Relaxed structures from a DFT study of SiH3(NMe2) adsorbed on bare IrO2(110)

They can include metastable forms and reference structures, such as a clean host or a free molecule. Learned potentials proposed many of the starting structures, and made any amorphous part.

A slab (2 C, 9 H, 36 Ir, 1 N, 72 O and 1 Si atoms), relaxed in r2SCAN+rVV10 with the first 36 atoms held:
121
Lattice="11.395 0 0 -4.3741 10.5221 0 0 0 30" pbc="T T F"
O 0 0 5
O 8.767 1.754 5
O 6.139 3.507 5
O 3.51 5.261 5
O 0.882 7.015 5
O -1.746 8.768 5
O 2.398 0.747 6.21
Ir 4.383 0.877 6.21
Ir 10.081 0.877 6.21
O 6.369 1.006 6.21
O -0.23 2.501 6.21
Ir 1.755 2.631 6.21
Ir 7.453 2.631 6.21
O 3.741 2.76 6.21
O 8.537 4.255 6.21
Ir -0.873 4.384 6.21
Ir 4.824 4.384 6.21
O 1.113 4.513 6.21
O 5.908 6.008 6.21
Ir 2.196 6.138 6.21
Ir 7.894 6.138 6.21
O -1.516 6.267 6.21
O 3.28 7.762 6.21
Ir -0.432 7.891 6.21
Ir 5.266 7.891 6.21
O 7.251 8.021 6.21
O 0.652 9.516 6.21
Ir -3.06 9.645 6.21
Ir 2.638 9.645 6.21
O 4.623 9.774 6.21
O 0 0 7.419
O 8.767 1.754 7.419
O 6.139 3.507 7.419
O 3.51 5.261 7.419
O 0.882 7.015 7.419
O -1.746 8.768 7.419
O 4.25 0.674 8.12
O 1.634 2.467 8.126
O -0.984 4.24 8.142
O 7.787 5.966 8.135
O 5.168 7.727 8.127
O 2.509 9.44 8.121
O 6.747 1.567 9.274
Ir 3.031 1.696 9.329
O 4.117 3.321 9.278
O 1.481 5.073 9.3
O -1.148 6.82 9.31
O 7.628 8.574 9.294
Ir 3.917 8.709 9.337
O 5 10.336 9.281
Ir 1.289 10.463 9.332
O 1.948 0.069 9.431
Ir 8.731 1.695 9.363
O -0.68 1.827 9.422
Ir 6.102 3.449 9.361
Ir 0.389 3.461 9.357
O 8.087 3.577 9.419
Ir 3.47 5.199 9.367
Ir 9.167 5.203 9.379
O 5.454 5.331 9.424
Ir 6.549 6.949 9.351
Ir 0.842 6.951 9.369
O 2.83 7.083 9.434
Ir -1.785 8.706 9.366
O 0.202 8.836 9.438
Ir 6.983 10.461 9.367
O 4.451 0.976 10.538
O 1.802 2.702 10.544
O 2.708 9.739 10.544
O -0.876 4.371 10.618
O 7.843 6.101 10.599
O 5.324 7.968 10.56
O 8.684 1.611 11.314
O 6.048 3.371 11.308
O 3.428 5.128 11.32
O 0.807 6.877 11.315
O -1.829 8.64 11.311
O 6.928 10.377 11.317
Ir 4.292 0.739 12.439
Ir 1.654 2.498 12.438
Ir 2.562 9.492 12.446
O 2.309 0.624 12.48
Ir 9.988 0.724 12.547
O -0.317 2.339 12.498
Ir 7.35 2.465 12.528
O 8.411 4.1 12.522
Ir 4.728 4.233 12.543
O 3.213 7.617 12.51
Ir 5.194 7.735 12.469
Ir -0.486 7.789 12.523
O 0.587 9.397 12.485
Ir -3.142 9.519 12.539
O 6.284 0.846 12.558
O 3.632 2.62 12.563
O 5.819 5.859 12.598
Ir 2.118 5.997 12.55
Ir 7.813 5.993 12.592
O -1.599 6.171 12.587
O 7.181 7.884 12.637
O 4.545 9.618 12.593
Ir -0.984 4.237 12.676
O 1.032 4.373 12.664
O 8.676 1.622 13.712
O 5.963 3.231 13.678
O 3.444 5.143 13.72
O 0.864 6.972 13.699
O -1.732 8.758 13.691
O 6.953 10.408 13.715
H -1.103 3.635 14.16
N 8.124 5.804 14.704
Si -1.533 5.212 14.865
H -2.766 7.861 14.985
H 7.417 3.83 15.105
H -0.641 6.34 15.145
H 6.192 5.101 15.221
H 6.935 7.431 15.339
C 7.231 4.849 15.423
C 7.975 7.109 15.419
H -1.611 4.344 16.07
H 7.426 4.933 16.495
H 8.214 6.967 16.477

A slab (2 C, 9 H, 36 Ir, 1 N, 72 O and 1 Si atoms), relaxed in r2SCAN+rVV10 with the first 36 atoms held:
121
Lattice="11.395 0 0 -4.3741 10.5221 0 0 0 30" pbc="T T F"
O 0 0 5
O 8.767 1.754 5
O 6.139 3.507 5
O 3.51 5.261 5
O 0.882 7.015 5
O -1.746 8.768 5
O 2.398 0.747 6.21
Ir 4.383 0.877 6.21
Ir 10.081 0.877 6.21
O 6.369 1.006 6.21
O -0.23 2.501 6.21
Ir 1.755 2.631 6.21
Ir 7.453 2.631 6.21
O 3.741 2.76 6.21
O 8.537 4.255 6.21
Ir -0.873 4.384 6.21
Ir 4.824 4.384 6.21
O 1.113 4.513 6.21
O 5.908 6.008 6.21
Ir 2.196 6.138 6.21
Ir 7.894 6.138 6.21
O -1.516 6.267 6.21
O 3.28 7.762 6.21
Ir -0.432 7.891 6.21
Ir 5.266 7.891 6.21
O 7.251 8.021 6.21
O 0.652 9.516 6.21
Ir -3.06 9.645 6.21
Ir 2.638 9.645 6.21
O 4.623 9.774 6.21
O 0 0 7.419
O 8.767 1.754 7.419
O 6.139 3.507 7.419
O 3.51 5.261 7.419
O 0.882 7.015 7.419
O -1.746 8.768 7.419
O 4.276 0.708 8.129
O 1.617 2.43 8.124
O -1.007 4.183 8.126
O 7.762 5.933 8.124
O 5.151 7.727 8.129
O 2.493 9.429 8.124
O 6.745 1.556 9.283
Ir 3.026 1.692 9.339
O 4.112 3.316 9.278
Ir 0.399 3.447 9.344
O 1.483 5.071 9.284
Ir 9.168 5.199 9.344
O -1.143 6.824 9.284
Ir 6.54 6.95 9.339
O 7.623 8.578 9.278
Ir 3.9 8.713 9.347
O 4.987 10.332 9.282
Ir 1.292 10.453 9.347
O 1.941 0.067 9.438
Ir 8.725 1.691 9.367
O -0.685 1.82 9.442
Ir 6.097 3.441 9.366
O 8.082 3.574 9.442
Ir 3.468 5.197 9.365
O 5.455 5.326 9.438
Ir 0.84 6.951 9.373
O 2.827 7.079 9.432
Ir -1.789 8.705 9.365
O 0.195 8.835 9.432
Ir 6.976 10.458 9.366
O 4.435 0.959 10.554
O 1.809 2.712 10.559
O -0.817 4.469 10.566
O 7.949 6.219 10.559
O 5.322 7.971 10.553
O 2.62 9.619 10.575
O 8.675 1.615 11.317
O 6.05 3.363 11.315
O 3.42 5.103 11.312
O 0.787 6.872 11.336
O -1.857 8.624 11.312
O 6.922 10.385 11.315
O 2.3 0.609 12.519
Ir 4.288 0.731 12.454
Ir 9.978 0.726 12.544
O -0.329 2.357 12.526
Ir 1.655 2.486 12.464
Ir 7.354 2.478 12.544
O 8.442 4.109 12.526
Ir -0.97 4.239 12.474
Ir 4.737 4.232 12.545
O 5.818 5.865 12.518
Ir 2.131 5.981 12.546
Ir 7.8 5.99 12.464
O 3.198 7.599 12.504
Ir 5.168 7.747 12.453
Ir -0.552 7.771 12.546
O 0.533 9.378 12.505
Ir -3.167 9.506 12.545
O 6.274 0.853 12.569
O 3.647 2.612 12.598
O 1.018 4.375 12.624
O -1.607 6.126 12.624
O 7.151 7.877 12.598
Ir 2.524 9.475 12.578
O 4.518 9.628 12.568
O 8.676 1.617 13.719
O 6.057 3.373 13.712
O 3.442 5.118 13.708
O -1.852 8.651 13.708
O 6.928 10.395 13.712
O 0.87 6.996 13.754
N 2.366 9.235 14.679
H 5.102 0.056 14.873
H 4.233 8.232 14.868
H 6.719 0.811 15.035
H 4.315 10.014 15.035
C 3.731 9.124 15.265
C 1.745 10.455 15.267
Si 1.363 7.735 15.407
H 2.174 6.49 15.542
H -0.097 8.013 15.541
H 3.646 8.995 16.346
H 1.662 10.328 16.348
H 1.726 8.277 16.789

A slab (2 C, 9 H, 36 Ir, 1 N, 72 O and 1 Si atoms), relaxed in r2SCAN+rVV10 with the first 36 atoms held:
121
Lattice="11.395 0 0 -4.3741 10.5221 0 0 0 30" pbc="T T F"
O 0 0 5
O 8.767 1.754 5
O 6.139 3.507 5
O 3.51 5.261 5
O 0.882 7.015 5
O -1.746 8.768 5
O 2.398 0.747 6.21
Ir 4.383 0.877 6.21
Ir 10.081 0.877 6.21
O 6.369 1.006 6.21
O -0.23 2.501 6.21
Ir 1.755 2.631 6.21
Ir 7.453 2.631 6.21
O 3.741 2.76 6.21
O 8.537 4.255 6.21
Ir -0.873 4.384 6.21
Ir 4.824 4.384 6.21
O 1.113 4.513 6.21
O 5.908 6.008 6.21
Ir 2.196 6.138 6.21
Ir 7.894 6.138 6.21
O -1.516 6.267 6.21
O 3.28 7.762 6.21
Ir -0.432 7.891 6.21
Ir 5.266 7.891 6.21
O 7.251 8.021 6.21
O 0.652 9.516 6.21
Ir -3.06 9.645 6.21
Ir 2.638 9.645 6.21
O 4.623 9.774 6.21
O 0 0 7.419
O 8.767 1.754 7.419
O 6.139 3.507 7.419
O 3.51 5.261 7.419
O 0.882 7.015 7.419
O -1.746 8.768 7.419
O 4.279 0.72 8.128
O 1.675 2.5 8.131
O -0.991 4.2 8.124
O 7.772 5.94 8.12
O 5.158 7.74 8.123
O 2.545 9.52 8.13
O 6.738 1.569 9.302
O 4.12 3.319 9.303
Ir 0.408 3.456 9.34
O 1.486 5.085 9.301
Ir 9.175 5.205 9.339
O -1.137 6.83 9.302
Ir 6.549 6.959 9.325
O 7.635 8.585 9.284
Ir 3.907 8.729 9.339
O 5 10.345 9.293
O 1.955 0.074 9.413
Ir 3.053 1.688 9.354
Ir 8.73 1.7 9.363
O -0.676 1.831 9.42
Ir 6.101 3.453 9.367
O 8.087 3.582 9.426
Ir 3.467 5.211 9.361
O 5.457 5.338 9.427
Ir 0.842 6.966 9.377
O 2.83 7.098 9.418
Ir -1.777 8.71 9.369
O 0.205 8.848 9.419
Ir 1.277 10.478 9.354
Ir 6.992 10.47 9.355
O 7.948 6.22 10.547
O 5.327 7.974 10.523
O 4.358 0.819 10.578
O 1.798 2.687 10.559
O -0.814 4.463 10.559
O 2.62 9.645 10.573
O 8.697 1.653 11.312
O 6.063 3.383 11.32
O 3.421 5.127 11.315
O -1.834 8.648 11.347
O 6.97 10.453 11.302
O 0.799 6.915 11.36
O 3.258 7.648 12.447
Ir 5.222 7.776 12.414
Ir 10.025 0.796 12.529
O -0.28 2.4 12.536
Ir 1.695 2.531 12.469
Ir 7.382 2.519 12.547
O 8.463 4.131 12.5
Ir -0.945 4.259 12.471
Ir 4.765 4.271 12.549
O 5.835 5.895 12.497
Ir 2.183 6.022 12.547
Ir 7.812 6.003 12.455
Ir -3.179 9.567 12.545
O 4.612 9.678 12.502
O 2.313 0.657 12.613
O 6.312 0.909 12.645
O 3.669 2.674 12.595
O 1.051 4.416 12.644
Ir -0.582 7.713 12.56
O 7.18 7.907 12.581
Ir 2.651 9.552 12.552
Ir 4.311 0.813 12.707
O -1.627 6.102 12.659
O 0.595 9.371 12.941
O 8.743 1.696 13.712
O 6.098 3.434 13.722
O 3.491 5.198 13.727
O 6.923 10.416 13.719
O -1.99 8.544 13.861
O 0.94 7.012 13.957
H 4.252 0.88 14.283
Si 1.002 8.573 14.404
H -1.635 9.149 14.524
N 2.604 9.282 14.682
H 3.601 7.389 14.806
H 4.641 8.846 15.003
H 6.175 0.69 15.098
C 3.666 8.396 15.222
H 7.907 0.528 15.359
C 6.948 0.023 15.475
H 0.104 8.888 15.528
H 3.561 8.331 16.308
H 2.381 10.306 16.524

A slab (2 C, 9 H, 36 Ir, 1 N, 72 O and 1 Si atoms), relaxed in rev-vdW-DF2 with the first 36 atoms held:
121
Lattice="11.4679 0 0 -4.4021 10.5894 0 0 0 30.192" pbc="T T F"
O 0 0 5.032
O 8.823 1.765 5.032
O 6.178 3.529 5.032
O 3.533 5.295 5.032
O 0.888 7.06 5.032
O -1.757 8.824 5.032
O 2.413 0.752 6.25
Ir 4.411 0.883 6.25
Ir 10.146 0.883 6.25
O 6.41 1.012 6.25
O -0.232 2.517 6.25
Ir 1.766 2.648 6.25
Ir 7.501 2.648 6.25
O 3.765 2.778 6.25
O 8.592 4.282 6.25
Ir -0.879 4.412 6.25
Ir 4.855 4.412 6.25
O 1.12 4.542 6.25
O 5.946 6.046 6.25
Ir 2.21 6.177 6.25
Ir 7.944 6.177 6.25
O -1.526 6.307 6.25
O 3.301 7.812 6.25
Ir -0.435 7.941 6.25
Ir 5.3 7.941 6.25
O 7.297 8.072 6.25
O 0.656 9.577 6.25
Ir -3.08 9.707 6.25
Ir 2.655 9.707 6.25
O 4.653 9.837 6.25
O 0 0 7.467
O 8.823 1.765 7.467
O 6.178 3.529 7.467
O 3.533 5.295 7.467
O 0.888 7.06 7.467
O -1.757 8.824 7.467
O 4.251 0.64 8.184
O 1.604 2.427 8.193
O -1.043 4.195 8.216
O 7.796 5.938 8.209
O 5.165 7.714 8.195
O 2.502 9.464 8.185
O 6.777 1.555 9.317
O 4.128 3.321 9.32
O 1.475 5.083 9.343
O 7.663 8.605 9.338
O 5.018 10.379 9.323
Ir 3.036 1.684 9.396
Ir 8.773 1.683 9.425
Ir 6.126 3.448 9.423
Ir 0.38 3.459 9.425
Ir 3.477 5.211 9.43
O -1.17 6.84 9.355
Ir 0.833 6.974 9.431
Ir 6.574 6.972 9.422
Ir -1.81 8.739 9.428
Ir 3.928 8.742 9.404
Ir 1.283 10.508 9.397
Ir 7.013 10.505 9.428
O 1.946 0.046 9.517
O -0.699 1.813 9.509
O 8.122 3.574 9.506
Ir 9.211 5.214 9.451
O 5.473 5.341 9.512
O 2.832 7.106 9.52
O 0.189 8.87 9.522
O 4.472 0.968 10.609
O 1.818 2.716 10.616
O 5.346 8.009 10.632
O 2.716 9.789 10.614
O -0.882 4.388 10.694
O 7.884 6.132 10.683
O 8.715 1.581 11.389
O 6.059 3.353 11.383
O 3.426 5.126 11.399
O 0.791 6.886 11.393
O -1.863 8.66 11.387
O 6.95 10.404 11.393
Ir 4.296 0.703 12.536
Ir 1.643 2.471 12.531
Ir 2.553 9.513 12.543
O 2.304 0.592 12.59
Ir 10.028 0.687 12.63
O -0.336 2.31 12.591
Ir 7.371 2.44 12.61
O 8.441 4.09 12.597
Ir 4.732 4.221 12.629
Ir 2.105 5.995 12.639
O 3.209 7.632 12.624
Ir 5.2 7.745 12.568
Ir -0.515 7.799 12.608
O 0.568 9.421 12.599
Ir -3.187 9.54 12.625
O 6.298 0.808 12.665
O 3.629 2.592 12.671
O 5.832 5.863 12.703
Ir 7.839 5.994 12.686
O -1.636 6.168 12.674
O 7.197 7.893 12.743
O 4.545 9.638 12.698
Ir -1.017 4.22 12.755
O 1.012 4.354 12.769
O 8.713 1.601 13.803
O 5.981 3.216 13.769
O 3.44 5.135 13.815
O 0.838 6.972 13.794
O -1.772 8.771 13.783
O 6.972 10.434 13.808
H -1.193 3.575 14.23
N 8.164 5.795 14.812
Si -1.553 5.18 14.968
H -2.755 7.85 15.106
H 7.427 3.816 15.205
H -0.639 6.303 15.247
H 6.217 5.117 15.351
C 7.263 4.843 15.536
C 8.038 7.102 15.536
H 6.997 7.45 15.455
H -1.638 4.298 16.172
H 7.472 4.914 16.614
H 8.273 6.948 16.602

A slab (2 C, 9 H, 36 Ir, 1 N, 72 O and 1 Si atoms), relaxed in vdW-DF2 with the first 36 atoms held:
121
Lattice="11.7722 0 0 -4.5189 10.8703 0 0 0 30.993" pbc="T T F"
O 0 0 5.166
O 9.057 1.812 5.166
O 6.342 3.623 5.166
O 3.626 5.435 5.166
O 0.911 7.247 5.166
O -1.804 9.058 5.166
O 2.477 0.772 6.416
Ir 4.528 0.906 6.416
Ir 10.415 0.906 6.416
O 6.58 1.039 6.416
O -0.238 2.584 6.416
Ir 1.813 2.718 6.416
Ir 7.7 2.718 6.416
O 3.865 2.851 6.416
O 8.82 4.396 6.416
Ir -0.902 4.529 6.416
Ir 4.984 4.529 6.416
O 1.15 4.662 6.416
O 6.104 6.207 6.416
Ir 2.269 6.341 6.416
Ir 8.155 6.341 6.416
O -1.566 6.474 6.416
O 3.389 8.019 6.416
Ir -0.446 8.152 6.416
Ir 5.44 8.152 6.416
O 7.491 8.287 6.416
O 0.674 9.831 6.416
Ir -3.161 9.964 6.416
Ir 2.725 9.964 6.416
O 4.776 10.098 6.416
O 0 0 7.665
O 9.057 1.812 7.665
O 6.342 3.623 7.665
O 3.626 5.435 7.665
O 0.911 7.247 7.665
O -1.804 9.058 7.665
O 4.393 0.703 8.407
O 1.672 2.528 8.415
O -1.047 4.343 8.438
O 8.028 6.133 8.44
O 5.327 7.957 8.421
O 2.596 9.761 8.408
O 6.967 1.617 9.593
O 4.249 3.43 9.594
O 1.528 5.239 9.611
O -1.188 7.046 9.627
O 7.878 8.856 9.616
O 5.163 10.675 9.6
Ir 3.13 1.751 9.656
Ir 9.018 1.75 9.681
Ir 0.409 3.567 9.677
Ir 6.3 3.562 9.679
Ir 3.584 5.374 9.685
Ir 9.466 5.377 9.71
Ir 0.869 7.183 9.686
Ir 6.763 7.181 9.688
Ir -1.845 8.996 9.685
Ir 4.045 8.996 9.663
Ir 1.329 10.809 9.656
Ir 7.212 10.807 9.686
O 2.011 0.073 9.757
O -0.703 1.883 9.752
O 8.35 3.693 9.751
O 5.634 5.508 9.754
O 2.922 7.32 9.757
O 0.208 9.131 9.759
O 4.585 0.989 10.907
O 1.868 2.79 10.912
O 5.483 8.223 10.93
O 2.783 10.045 10.91
O -0.892 4.513 10.971
O 8.111 6.323 10.988
O 8.978 1.677 11.702
O 6.245 3.49 11.692
O 3.546 5.317 11.708
O 0.839 7.124 11.702
O -1.884 8.946 11.7
O 7.164 10.739 11.71
Ir 4.437 0.776 12.894
Ir 1.712 2.59 12.889
O 8.702 4.257 12.941
Ir 5.363 8.011 12.922
Ir 2.648 9.825 12.897
O 2.392 0.66 12.975
Ir 10.326 0.77 12.992
O 6.494 0.89 13.023
O -0.318 2.442 12.993
Ir 7.599 2.564 12.959
O 3.755 2.716 13.027
Ir -1.008 4.406 12.997
Ir 4.884 4.387 12.979
Ir 2.188 6.211 12.988
Ir 8.076 6.21 13.036
O -1.648 6.379 13.025
O 3.318 7.892 12.999
Ir -0.507 8.053 12.962
O 0.607 9.719 12.971
Ir -3.244 9.847 12.982
O 1.064 4.532 13.073
O 6.011 6.076 13.063
O 7.41 8.162 13.097
O 4.694 9.957 13.057
O 6.184 3.379 14.146
O 8.968 1.704 14.182
O 3.551 5.314 14.19
O 0.858 7.17 14.176
O -1.812 9.024 14.166
O 7.183 10.759 14.192
H -1.208 4.196 14.753
N 8.363 6.032 15.307
H -2.845 8.101 15.582
H 7.502 4.088 15.686
Si -1.705 5.41 15.65
H 6.353 5.43 15.724
H -0.733 6.493 15.736
H 7.199 7.752 15.809
C 7.358 5.116 15.994
C 8.212 7.393 15.987
H -1.814 4.605 16.885
H 7.487 5.2 17.076
H 8.358 7.274 17.065

A slab (2 C, 9 H, 36 Ir, 1 N, 72 O and 1 Si atoms), relaxed in rev-vdW-DF2 with the first 36 atoms held:
121
Lattice="11.4679 0 0 -4.4021 10.5894 0 0 0 30.192" pbc="T T F"
O 0 0 5.032
O 8.823 1.765 5.032
O 6.178 3.529 5.032
O 3.533 5.295 5.032
O 0.888 7.06 5.032
O -1.757 8.824 5.032
O 2.413 0.752 6.25
Ir 4.411 0.883 6.25
Ir 10.146 0.883 6.25
O 6.41 1.012 6.25
O -0.232 2.517 6.25
Ir 1.766 2.648 6.25
Ir 7.501 2.648 6.25
O 3.765 2.778 6.25
O 8.592 4.282 6.25
Ir -0.879 4.412 6.25
Ir 4.855 4.412 6.25
O 1.12 4.542 6.25
O 5.946 6.046 6.25
Ir 2.21 6.177 6.25
Ir 7.944 6.177 6.25
O -1.526 6.307 6.25
O 3.301 7.812 6.25
Ir -0.435 7.941 6.25
Ir 5.3 7.941 6.25
O 7.297 8.072 6.25
O 0.656 9.577 6.25
Ir -3.08 9.707 6.25
Ir 2.655 9.707 6.25
O 4.653 9.837 6.25
O 0 0 7.467
O 8.823 1.765 7.467
O 6.178 3.529 7.467
O 3.533 5.295 7.467
O 0.888 7.06 7.467
O -1.757 8.824 7.467
O 4.26 0.647 8.199
O 1.644 2.447 8.198
O -1.029 4.178 8.19
O 7.789 5.931 8.185
O 5.143 7.726 8.188
O 2.505 9.502 8.2
O 6.766 1.555 9.345
O 4.131 3.316 9.343
O 1.48 5.094 9.342
O -1.16 6.851 9.342
O 7.668 8.617 9.323
O 5.016 10.387 9.334
Ir 3.055 1.676 9.423
Ir 8.771 1.688 9.426
Ir 0.394 3.454 9.407
Ir 6.124 3.452 9.43
Ir 3.474 5.221 9.424
Ir 9.218 5.215 9.404
Ir 0.832 6.988 9.439
Ir 6.575 6.98 9.391
Ir -1.804 8.742 9.431
Ir 3.918 8.759 9.408
Ir 1.272 10.522 9.426
Ir 7.022 10.513 9.418
O 1.951 0.049 9.502
O -0.697 1.818 9.51
O 8.123 3.581 9.515
O 5.476 5.348 9.517
O 2.832 7.117 9.509
O 0.188 8.878 9.509
O 1.806 2.708 10.63
O -0.826 4.485 10.63
O 7.995 6.252 10.616
O 5.37 8.032 10.592
O 4.374 0.811 10.656
O 2.634 9.693 10.654
O 8.729 1.626 11.391
O 6.078 3.367 11.397
O 3.42 5.121 11.394
O 0.779 6.921 11.437
O -1.871 8.664 11.422
O 6.99 10.483 11.381
O 3.261 7.653 12.549
Ir 5.233 7.778 12.503
Ir 10.062 0.759 12.617
O -0.308 2.38 12.647
Ir 1.675 2.507 12.566
Ir 7.404 2.494 12.633
O 8.494 4.119 12.617
Ir -0.977 4.246 12.569
Ir 4.769 4.256 12.635
O 5.853 5.893 12.607
Ir 2.17 6.018 12.634
Ir 7.839 5.999 12.551
Ir -0.615 7.718 12.641
Ir -3.227 9.585 12.629
Ir 2.642 9.569 12.642
O 4.617 9.69 12.613
O 2.299 0.625 12.711
O 6.322 0.869 12.73
O 3.66 2.646 12.699
O 1.03 4.402 12.747
O 7.199 7.912 12.68
Ir 4.309 0.776 12.785
O -1.664 6.097 12.76
O 0.568 9.391 13.014
O 8.767 1.657 13.807
O 6.106 3.406 13.816
O 3.487 5.188 13.821
O 6.942 10.441 13.813
O -2.036 8.548 13.948
O 0.915 7.011 14.043
H 4.246 0.83 14.377
Si 0.968 8.586 14.496
H -1.68 9.15 14.629
N 2.572 9.312 14.788
H 3.578 7.414 14.933
H 6.142 0.656 15.197
H 4.609 8.879 15.182
C 3.621 8.424 15.363
H 7.891 0.513 15.455
H 0.049 8.893 15.62
C 2.528 10.584 15.575
H 3.471 8.348 16.452
H 2.339 10.346 16.634

A slab (2 C, 9 H, 36 Ir, 1 N, 72 O and 1 Si atoms), relaxed in vdW-DF2 with the first 36 atoms held:
121
Lattice="11.7722 0 0 -4.5189 10.8703 0 0 0 30.993" pbc="T T F"
O 0 0 5.166
O 9.057 1.812 5.166
O 6.342 3.623 5.166
O 3.626 5.435 5.166
O 0.911 7.247 5.166
O -1.804 9.058 5.166
O 2.477 0.772 6.416
Ir 4.528 0.906 6.416
Ir 10.415 0.906 6.416
O 6.58 1.039 6.416
O -0.238 2.584 6.416
Ir 1.813 2.718 6.416
Ir 7.7 2.718 6.416
O 3.865 2.851 6.416
O 8.82 4.396 6.416
Ir -0.902 4.529 6.416
Ir 4.984 4.529 6.416
O 1.15 4.662 6.416
O 6.104 6.207 6.416
Ir 2.269 6.341 6.416
Ir 8.155 6.341 6.416
O -1.566 6.474 6.416
O 3.389 8.019 6.416
Ir -0.446 8.152 6.416
Ir 5.44 8.152 6.416
O 7.491 8.287 6.416
O 0.674 9.831 6.416
Ir -3.161 9.964 6.416
Ir 2.725 9.964 6.416
O 4.776 10.098 6.416
O 0 0 7.665
O 9.057 1.812 7.665
O 6.342 3.623 7.665
O 3.626 5.435 7.665
O 0.911 7.247 7.665
O -1.804 9.058 7.665
O 4.404 0.708 8.425
O 1.718 2.558 8.422
O -1.024 4.336 8.413
O 8.026 6.136 8.407
O 5.308 7.975 8.41
O 2.604 9.801 8.426
O 6.96 1.618 9.619
O 4.256 3.424 9.619
O 1.533 5.25 9.619
O -1.176 7.053 9.618
Ir 6.763 7.188 9.646
O 7.885 8.867 9.597
O 5.163 10.685 9.607
O 2.02 0.074 9.741
Ir 3.156 1.74 9.685
Ir 9.02 1.756 9.681
O -0.698 1.892 9.745
Ir 0.422 3.568 9.665
Ir 6.302 3.567 9.685
O 8.355 3.701 9.75
Ir 3.58 5.383 9.68
Ir 9.478 5.376 9.662
Ir 0.869 7.196 9.698
Ir -1.836 8.996 9.686
Ir 4.035 9.017 9.665
Ir 1.32 10.826 9.69
Ir 7.225 10.816 9.672
O 5.636 5.515 9.754
O 2.922 7.331 9.751
O 0.209 9.137 9.753
O 4.501 0.845 10.947
O 1.852 2.771 10.929
O -0.849 4.599 10.924
O 8.205 6.416 10.908
O 5.507 8.24 10.882
O 2.712 9.963 10.952
O 8.993 1.718 11.7
O 6.272 3.506 11.708
O 3.539 5.304 11.709
O -1.889 8.941 11.735
O 7.209 10.811 11.691
O 0.832 7.152 11.755
Ir 5.411 8.031 12.845
Ir 1.753 2.621 12.92
Ir -0.967 4.406 12.921
Ir 8.081 6.204 12.9
O 3.39 7.903 12.917
Ir 10.36 0.829 12.968
O -0.284 2.492 13.017
Ir 7.633 2.607 12.984
O 3.791 2.764 13.049
O 8.752 4.274 12.983
Ir 4.93 4.415 12.99
O 6.043 6.096 12.975
Ir 2.268 6.226 12.992
Ir -0.606 7.965 12.982
O 7.42 8.17 13.027
Ir -3.287 9.89 12.982
Ir 2.753 9.872 12.992
O 4.776 9.997 12.957
O 2.391 0.69 13.087
O 6.524 0.94 13.081
O 1.092 4.568 13.11
O -1.675 6.307 13.096
Ir 4.457 0.847 13.159
O 0.622 9.669 13.45
O 9.023 1.733 14.183
O 6.298 3.538 14.193
O 3.612 5.368 14.201
O 7.152 10.763 14.188
O -2.07 8.812 14.334
O 0.977 7.285 14.462
H 4.413 0.932 14.758
Si 1.04 8.858 14.933
H -1.73 9.393 15.035
N 2.655 9.591 15.22
H 3.68 7.697 15.392
H 6.376 0.682 15.63
H 4.693 9.149 15.655
C 3.714 8.694 15.823
H 8.108 0.51 15.903
C 7.144 0.018 16.012
H 0.126 9.165 16.044
H 3.544 8.62 16.9
H 2.426 10.656 17.062

A slab (36 Ir and 72 O atoms), relaxed in r2SCAN+rVV10 with the first 36 atoms held:
108
Lattice="11.395 0 0 -4.3741 10.5221 0 0 0 26" pbc="T T F"
O 0 0 5
O 8.767 1.754 5
O 6.139 3.507 5
O 3.51 5.261 5
O 0.882 7.015 5
O -1.746 8.768 5
O 2.398 0.747 6.21
Ir 4.383 0.877 6.21
Ir 10.081 0.877 6.21
O 6.369 1.006 6.21
O -0.23 2.501 6.21
Ir 1.755 2.631 6.21
Ir 7.453 2.631 6.21
O 3.741 2.76 6.21
O 8.537 4.255 6.21
Ir -0.873 4.384 6.21
Ir 4.824 4.384 6.21
O 1.113 4.513 6.21
O 5.908 6.008 6.21
Ir 2.196 6.138 6.21
Ir 7.894 6.138 6.21
O -1.516 6.267 6.21
O 3.28 7.762 6.21
Ir -0.432 7.891 6.21
Ir 5.266 7.891 6.21
O 7.251 8.021 6.21
O 0.652 9.516 6.21
Ir -3.06 9.645 6.21
Ir 2.638 9.645 6.21
O 4.623 9.774 6.21
O 0 0 7.419
O 8.767 1.754 7.419
O 6.139 3.507 7.419
O 3.51 5.261 7.419
O 0.882 7.015 7.419
O -1.746 8.768 7.419
O 4.254 0.682 8.125
O 1.628 2.438 8.125
O -1.002 4.191 8.125
O 7.765 5.944 8.125
O 5.138 7.699 8.125
O 2.508 9.451 8.125
O 6.752 1.579 9.284
Ir 3.039 1.708 9.342
O 4.123 3.333 9.284
Ir 0.411 3.462 9.342
O 1.495 5.087 9.285
Ir 9.178 5.215 9.341
O -1.133 6.84 9.285
Ir 6.55 6.969 9.342
O 7.634 8.594 9.284
Ir 3.921 8.723 9.342
O 5.006 10.348 9.284
Ir 1.293 10.477 9.341
O 1.955 0.082 9.441
Ir 8.735 1.706 9.37
O -0.674 1.836 9.441
Ir 6.107 3.459 9.37
O 8.093 3.59 9.441
Ir 3.479 5.213 9.371
O 5.465 5.343 9.441
Ir 0.851 6.967 9.371
O 2.837 7.097 9.441
Ir -1.777 8.721 9.371
O 0.208 8.851 9.441
Ir 6.989 10.474 9.371
O 4.453 0.982 10.559
O 1.826 2.737 10.56
O -0.802 4.49 10.559
O 7.964 6.243 10.559
O 5.337 7.997 10.559
O 2.708 9.75 10.559
O 8.693 1.641 11.324
O 6.064 3.395 11.324
O 3.436 5.148 11.324
O 0.808 6.901 11.324
O -1.821 8.655 11.324
O 6.947 10.409 11.324
O 2.322 0.632 12.523
Ir 4.304 0.756 12.462
O -0.306 2.385 12.522
Ir 1.676 2.509 12.463
O 8.461 4.139 12.523
Ir -0.953 4.262 12.462
O 5.832 5.893 12.522
Ir 7.814 6.016 12.462
O 3.204 7.646 12.522
Ir 5.186 7.77 12.462
O 0.576 9.4 12.521
Ir 2.558 9.524 12.462
Ir 10.002 0.757 12.555
O 6.29 0.886 12.605
Ir 7.374 2.511 12.555
O 3.662 2.64 12.606
Ir 4.746 4.265 12.555
O 1.034 4.393 12.604
Ir 2.117 6.018 12.555
O -1.595 6.147 12.605
Ir -0.511 7.771 12.555
O 7.172 7.901 12.604
Ir -3.139 9.525 12.555
O 4.544 9.654 12.605
O 8.704 1.659 13.716
O 6.076 3.412 13.716
O 3.448 5.166 13.716
O 0.82 6.921 13.716
O -1.809 8.671 13.716
O 6.958 10.425 13.716
